Calculated properties

DFT-HSE06 run on Ag3Pt (space group Pm-3m), uniaxially strained by -1% along [001] (remark: without LO-TO splitting) finished: highest Γ-point phonon frequency = 175 1/cm
DFT-PBEsol run on GeHg2P4Sn (space group I-4) (remark: without LO-TO splitting) finished: highest Γ-point phonon frequency = 358 1/cm
DFT-r2SCAN run on CrB-type AlZr (remark: without LO-TO splitting) finished: highest Γ-point phonon frequency = 395 1/cm
DFT-HSE06 run on GePd4Si (space group P4mm) (remark: without LO-TO splitting) finished: highest Γ-point phonon frequency = 410 1/cm
SevenNet-l3i5+D3(BJ) (machine-learned potential) run on BaCaFP (space group P4/nmm) (remark: without LO-TO splitting) finished: highest Γ-point phonon frequency = 303 1/cm
HISS+SOC run on CdH6IrNa (space group F-43m), at 5 GPa (remark: without LO-TO splitting) finished: highest Γ-point phonon frequency = 2217 1/cm
vdW-DF2 run on MgHgSn2As3P (space group P1), +2.25% biaxial strain in the (001) plane (remark: without LO-TO splitting) finished: highest Γ-point phonon frequency = 295 1/cm
DFT-r2SCAN run on Ag7Ir (space group Fm-3m), -1.5% isotropic strain within the (001) plane (remark: without LO-TO splitting) finished: highest Γ-point phonon frequency = 188 1/cm
DFT-PBEsol run on BaScAgSe3 (space group Cmcm), on the lattice of BaYAgSe3 (remark: without LO-TO splitting) finished: highest Γ-point phonon frequency = 212 1/cm
PET-MAD-S 1.6 (machine-learned potential) run on AsGaIn2PSb (space group Cm), applied [100]–[010] shear of +1.12% (remark: without LO-TO splitting) finished: highest Γ-point phonon frequency = 335 1/cm
DFT-PBEsol run on LaScSe2 (space group P4/mmm) (remark: without LO-TO splitting) finished: highest Γ-point phonon frequency = 228 1/cm
DFT (LDA) run on AlNi3 (space group Fm-3m) (remark: without LO-TO splitting) finished: highest Γ-point phonon frequency = 341 1/cm
DFT-PBEsol run on Na2P2Th (space group P-3m1), [0001] axis strained by +4.5%, remaining dimensions unchanged (remark: without LO-TO splitting) finished: highest Γ-point phonon frequency = 255 1/cm
DFT-PBEsol run on YGaH6 (space group R-3m), +1% biaxial strain in the (0001) plane (remark: without LO-TO splitting) finished: highest Γ-point phonon frequency = 1494 1/cm
r²SCAN+D3(BJ)-ATM run on BaLi2MgO8V2 (space group P-3) (remark: without LO-TO splitting) finished: highest Γ-point phonon frequency = 886 1/cm
DFT-PBEsol run on AsCdNTh (space group R-3m), uniaxially strained by +1.5% along [11-20] (remark: without LO-TO splitting) finished: highest Γ-point phonon frequency = 529 1/cm